Relaxed structures from a DFT study of the reaction CH3CHCH2* → CH2CHCH2* + H* on Al/Rh-terminated RhAl(110) precovered with 5.9 Al(CH3) per nm²

They can include metastable forms and reference structures, such as a clean host or a free molecule. Learned potentials proposed many of the starting structures, and made any amorphous part.

A slab (Al38C6H18Rh32), relaxed in rev-vdW-DF2 with the first 32 atoms held:
94
Lattice="10.3569 0 0 -3.4523 9.7646 0 0 0 25" pbc="T T F"
Rh 0.863 1.221 6
Al 3.452 1.221 6
Rh 6.042 1.221 6
Al 8.631 1.221 6
Al 0 3.662 6
Rh 2.589 3.662 6
Al 5.178 3.662 6
Rh 7.768 3.662 6
Rh -0.863 6.103 6
Al 1.726 6.103 6
Rh 4.315 6.103 6
Al 6.905 6.103 6
Al -1.726 8.544 6
Rh 0.863 8.544 6
Al 3.452 8.544 6
Rh 6.042 8.544 6
Al 0 0 8.114
Rh 2.589 0 8.114
Al 5.178 0 8.114
Rh 7.768 0 8.114
Rh -0.863 2.441 8.114
Al 1.726 2.441 8.114
Rh 4.315 2.441 8.114
Al 6.905 2.441 8.114
Al -1.726 4.882 8.114
Rh 0.863 4.882 8.114
Al 3.452 4.882 8.114
Rh 6.042 4.882 8.114
Rh -2.589 7.324 8.114
Al 0 7.324 8.114
Rh 2.589 7.324 8.114
Al 5.179 7.324 8.114
Rh 0.901 1.186 10.214
Al 3.457 1.206 10.243
Rh 6.016 1.244 10.206
Al 8.655 1.259 10.2
Rh 2.618 3.619 10.19
Al -0.015 3.668 10.24
Al 5.179 3.662 10.25
Rh 7.719 3.708 10.226
Rh -0.902 6.126 10.215
Al 1.721 6.092 10.239
Rh 4.336 6.096 10.228
Al 3.444 8.536 10.235
Rh 6.07 8.535 10.208
Rh 0.858 8.551 10.223
Al 6.904 6.107 10.263
Al -1.731 8.536 10.252
Rh 7.768 0.032 12.224
Rh 9.482 2.45 12.237
Al 3.362 4.815 12.249
Rh 0.847 4.878 12.245
Al 6.967 2.409 12.35
Al 0.101 7.263 12.313
Al 5.198 7.41 12.335
Al 10.304 0.041 12.437
Al 1.631 2.478 12.358
Rh 2.637 7.319 12.393
Rh -0.867 9.748 12.442
Al 1.762 9.736 12.38
Rh 4.318 2.401 12.45
Al -1.7 4.846 12.485
Rh 5.972 4.886 12.507
Rh -2.563 7.305 12.464
Al 3.247 1.323 14.379
Al 5.351 3.495 14.415
Al 3.749 6.228 14.436
Al -1.42 8.306 14.375
Al 3.888 8.861 14.357
Al 6.548 6.439 14.475
H 2.396 4.488 15.823
C 2.98 5.388 16.065
C -0.616 7.893 16.128
H -0.56 6.798 16.241
H 0.415 8.284 16.153
C 2.888 1.49 16.31
C 5.93 3.103 16.255
C 3.605 9.254 16.28
H 6.992 3.379 16.355
H 2.26 6.147 16.421
C 6.79 6.434 16.448
H 1.861 1.158 16.535
H 5.84 2.03 16.476
H 2.54 9.447 16.493
H 7.624 0.39 16.562
H 2.986 2.529 16.656
H 7.688 5.887 16.769
H 6.873 7.466 16.825
H 3.573 0.874 16.912
H 3.676 5.171 16.886
H 5.92 5.979 16.943
H 3.929 8.428 16.931
H 5.367 3.651 17.023
H -1.154 8.298 16.996
